Computed values

CuY2Ge6 in Amm2, No. 38 | DFT-r2SCAN | bare Drude plasma energy 3.97 eV | lowest of the three principal unscreened plasma energies 2.87 eV | lowest-energy plasmon 15.94 eV | localized surface plasmon resonance quality factor −ε_1/ε_2 at 633 nm 0.24 | solar absorptance of an opaque sample 36 % | luminous transmittance of a 10 nm thick film 21 %
Sr2ZrPt4Sn3 in P-4m2 | DFT-r2SCAN | bare Drude plasma energy 3.14 eV | lowest of the three principal unscreened plasma energies 1.52 eV | lowest-energy plasmon 13.01 eV | localized surface plasmon resonance quality factor −ε_1/ε_2 at 633 nm 0.16 | solar absorptance of an opaque sample 45 % | luminous transmittance of a 10 nm thick film 37 %
Zn3Ga2Sn in C2/m | DFT-r2SCAN | bare Drude plasma energy 7.17 eV | lowest of the three principal unscreened plasma energies 5.98 eV | lowest-energy plasmon 13.07 eV | localized surface plasmon resonance quality factor −ε_1/ε_2 at 633 nm 1.2 | solar absorptance of an opaque sample 17 % | luminous transmittance of a 10 nm thick film 12 %
Cu4La3Ge4 in Immm, No. 71 | DFT-r2SCAN | bare Drude plasma energy 2.75 eV | lowest of the three principal unscreened plasma energies 2.37 eV | lowest-energy plasmon 14.23 eV | solar absorptance of an opaque sample 51 % | luminous transmittance of a 10 nm thick film 23 % | width of the hyperbolic region 0.00 eV
AgRh2Y4 in R-3m, No. 166 | DFT-r2SCAN | bare Drude plasma energy 4.13 eV | lowest of the three principal unscreened plasma energies 3.97 eV | lowest-energy plasmon 11.26 eV | localized surface plasmon resonance quality factor −ε_1/ε_2 at 633 nm 0.42 | solar absorptance of an opaque sample 45 % | luminous transmittance of a 10 nm thick film 40 %
Y6RhP2Se3 in C2/m | DFT-r2SCAN | bare Drude plasma energy 2.22 eV | lowest of the three principal unscreened plasma energies 1.72 eV | lowest-energy plasmon 15.99 eV | solar absorptance of an opaque sample 60 % | luminous transmittance of a 10 nm thick film 47 % | width of the hyperbolic region 0.00 eV
WV3Nb2 in R-3m, No. 166 | DFT-r2SCAN | bare Drude plasma energy 3.20 eV | lowest of the three principal unscreened plasma energies 2.90 eV | lowest-energy plasmon 10.32 eV | solar absorptance of an opaque sample 39 % | luminous transmittance of a 10 nm thick film 11 % | width of the hyperbolic region 0.00 eV
MgAu2Sn in Cmcm | DFT-r2SCAN | bare Drude plasma energy 6.94 eV | lowest of the three principal unscreened plasma energies 6.39 eV | lowest-energy plasmon 10.63 eV | localized surface plasmon resonance quality factor −ε_1/ε_2 at 633 nm 1.5 | solar absorptance of an opaque sample 18 % | luminous transmittance of a 10 nm thick film 20 %
Al4AgCa2Si3 in P-4m2, No. 115 | DFT-r2SCAN | bare Drude plasma energy 4.61 eV | lowest of the three principal unscreened plasma energies 1.78 eV | lowest-energy plasmon 14.06 eV | solar absorptance of an opaque sample 39 % | luminous transmittance of a 10 nm thick film 21 % | width of the hyperbolic region 0.71 eV
Ag4PtSc5 in P4/mmm, No. 123 | DFT-r2SCAN | bare Drude plasma energy 4.97 eV | lowest of the three principal unscreened plasma energies 4.36 eV | lowest-energy plasmon 11.34 eV | localized surface plasmon resonance quality factor −ε_1/ε_2 at 633 nm 0.44 | solar absorptance of an opaque sample 40 % | luminous transmittance of a 10 nm thick film 54 %
IrZr6As2 in P-62m, No. 189 | DFT-r2SCAN | bare Drude plasma energy 3.39 eV | lowest of the three principal unscreened plasma energies 2.46 eV | lowest-energy plasmon 18.26 eV | localized surface plasmon resonance quality factor −ε_1/ε_2 at 633 nm 0.10 | solar absorptance of an opaque sample 42 % | luminous transmittance of a 10 nm thick film 22 %
Al2Cu2PdNiHf2 in P-4m2, No. 115 | DFT-r2SCAN | bare Drude plasma energy 3.89 eV | lowest of the three principal unscreened plasma energies 3.80 eV | lowest-energy plasmon 15.75 eV | localized surface plasmon resonance quality factor −ε_1/ε_2 at 633 nm 0.16 | solar absorptance of an opaque sample 48 % | luminous transmittance of a 10 nm thick film 38 %